Task: estimate the ωB97M-V/SMD//B3LYP-D4 with no outer waters result for aqueous-phase [MoF(OH)₂(H₂O)₃] (octahedral, quartet).
Answer: HOMO energy -7.327 eV, LUMO energy (may be a diffuse state) 0.538 eV, continuum solvation energy -250.2 kJ/mol and dipole moment 16.99 D

Task: estimate the r2SCAN+rVV10 result for Si₀.₅Ge₀.₅(100)-(2×1), one H per dimer atom, with 6.5 H per nm² then replaced by F (1.23 nm² cell) (remark: a rebuilt layer, which a real surface needn't reach; one random arrangement of the alloy).
Answer: mean Bader charge (added F bonded to 1 Si) -0.87 e and mean F-Si bond length (added F bonded to 1 Si) 1.593 Å

Task: estimate the binary-encounter-Bethe (BEB) theory on Hartree-Fock orbitals with an ωB97M-V threshold result for gaseous As(OMe)2 (name: dimethoxoarsenic) (remark: not checked against measurements).
Answer: total electron-impact ionization cross section at 8 eV 0.0239 Å², total electron-impact ionization cross section at 10 eV 0.309 Å², total electron-impact ionization cross section at 12 eV 0.610 Å², total electron-impact ionization cross section at 15 eV 1.56 Å², total electron-impact ionization cross section at 20 eV 3.77 Å² and total electron-impact ionization cross section at 30 eV 7.50 Å²

Task: estimate the r2SCAN+rVV10 result for the reaction Mg-O + H2O → Mg-OH + H-O of one molecule with one Mg-O bond in CaMgSi₂O₆ in the amorphous state (at one 2.02 Å bond picked for a low transition state and for a low product, with the attacked Mg bonded to 5 O, and the leaving O to 1 Si, 1 Mg and 1 Ca at angles of 88° and 118° to the bond, before the molecule comes) (remark: a learned potential made the glass).
Answer: Bader charge of the attacked Mg 1.68 e and Bader charge of the leaving O -1.63 e

Task: estimate the r2SCAN on HSE06 geometries result for Al on Si's site next to F on O's site in alpha-quartz SiO2 [P3221] (charge -1, spin 1/2, about C1 symmetry, nucleus: O with 1 Si at 1.58 Å and 1 Al at 1.73 Å, 3.31 Å from the atom with the most spin) (remark: this charge is never the stable one; in a test radical the isotropic part was over 25% off the all-electron value).
Answer: isotropic ¹⁷O hyperfine coupling a -47.9 MHz and axial ¹⁷O hyperfine coupling b (A∥ = a + 2b) -3.11 MHz

Task: estimate the RPBE//rev-vdW-DF2 result for N₂ on Ir(211) with 11.0 preadsorbed F atoms per nm² (1.09 nm² cell) (remark: the same calculation in rev-vdW-DF2 missed its lab check on clean surfaces; the layer rearranges into a higher form than its reference, and a lower one may exist).
Answer: adsorption energy (negative if bound) 0.64 eV and change in adsorption energy from the clean surface (positive if weaker) 1.26 eV

Q: What does scalar-relativistic MP2 give for the arsenic–lanthanum neutral-atom pair in isolation (lowest electronic state found, head-on collision, by centre-of-mass energy) (remark: not checked against measurements)?
A: The distance of closest approach (at 1000 eV) is 0.677 Å and the distance of closest approach (at 3000 eV) is 0.4766 Å.

Task: estimate the r2SCAN+rVV10 result for the reaction Hf* + 4 F* + Hhfac(g) → Hf vacancy + HfF3(hfac)(g) + HF(g) at a top Hf atom (originally bonded to 6 F) on HfF₄ (amorphous) (1.39 nm² cell) (remark: this method missed its lab check on which materials etch; one site of one small amorphous model).
Answer: overall reaction energy per atom removed 2.86 eV

Q: What does HSE06 on r2SCAN+rVV10 geometries give for h-BN-like GaN with 8.33% Y substitution on the cation sublattice, layers constrained to be planar (clamped to the wurtzite phase's (0001) plane at -3% biaxial strain, one quasi-random Ga44Y4N48 cell) (remark: this method missed its lab check)?
A: The calculated band gap (counting any defect levels) is 2.84 eV.

Q: What does CCSD(T)//ωB97X-D3(BJ) give for the gas-phase dissociation SiCl3(OMe) → SiCl3 + OCH3 (remark: not checked against measurements)?
A: The bond dissociation energy at 0 K is 5.13 eV.

Q: What does transition-state theory with Eckart tunneling on PBE0-D3(BJ)//ωB97X-D3(BJ) give for the protolysis reaction TiBr₄(g) + (CH₃)₃CNH₂(g) → Ti((CH₃)₃CNH)Br₃(g) + HBr(g) (remark: the same calculation in ωB97M-V missed its lab check on rates)?
A: The log10 of the rate constant in cm³ molecule⁻¹ s⁻¹ (100 °C, high-pressure limit) is -20.2, the log10 of the rate constant in cm³ molecule⁻¹ s⁻¹ (200 °C, high-pressure limit) is -19.1, the log10 of the rate constant in cm³ molecule⁻¹ s⁻¹ (300 °C, high-pressure limit) is -18.4 and the log10 of the rate constant in cm³ molecule⁻¹ s⁻¹ (400 °C, high-pressure limit) is -17.8.

Task: estimate the r²SCAN result for an O atom (neighbours Ga at 1.83 Å (which has 4 O), Zn at 1.97 Å (4 O), Zn at 2.04 Å (4 O), In at 2.41 Å (5 O); 2.52 Å from the defect) at interstitial H (charge -1; as H on metal; nearest metals In at 1.9 Å, Zn at 2.1 Å, Ga at 2.1 Å, Zn at 2.3 Å and In at 3.1 Å) in InGaZnO₄ in the amorphous state (remark: such values missed their lab check; a learned potential made the glass; usually not the lowest form at this charge).
Answer: quadrupole coupling C_Q of ¹⁷O -3.24 MHz and field-gradient asymmetry η 0.80